DFT results

r2SCAN+rVV10 run on SrSn3S4 (Pm) finished: effective mass of holes in the b direction = 0.21 m₀, hole effective mass at 7° from the a axis = 0.26 m₀, hole effective mass at 7 degrees from the direction perpendicular to the ab plane = 2.8 m₀
r²SCAN run on WN2 (P6422) finished: in-plane (ab) hole effective mass = 1.1 m₀, hole eff. mass (c direction) = 0.67 m₀
r2SCAN+U+rVV10 run on KCuFe₂Cl₈ (potassium copper iron chloride) (P3̄, no. 147) finished: in-plane (ab) hole effective mass = 37 m₀
r2SCAN+rVV10 run on barium arsenide (P3̄m1, no. 164) finished: in-plane (ab) hole effective mass = 1.5 m₀, hole eff. mass (c direction) = 0.21 m₀
r2SCAN+rVV10 run on LiAgPb2Br6 (R3) finished: in-plane (ab) hole effective mass = 5.3 m₀, hole eff. mass (c direction) = 3.6 m₀
r2SCAN+rVV10 run on ordered Cs₂AgAs₀.₅P₀.₅ (Amm2, no. 38) finished: effective mass of holes in the b direction = 0.91 m₀, hole effective mass along a = 2.0 m₀, hole eff. mass (c direction) = 3.1 m₀
r2SCAN+rVV10 run on Cs₄Na₂BiAs (cesium sodium bismuth arsenide) (P6̄m2, no. 187) finished: in-plane (ab) hole effective mass = 3.8 m₀, hole eff. mass (c direction) = 3.6 m₀
r2SCAN+rVV10 run on Rb₄ZnSb₂ (rubidium zinc antimonide) (R3̄m, no. 166) finished: in-plane (ab) hole effective mass = 2.3 m₀, hole eff. mass (c direction) = 9.7 m₀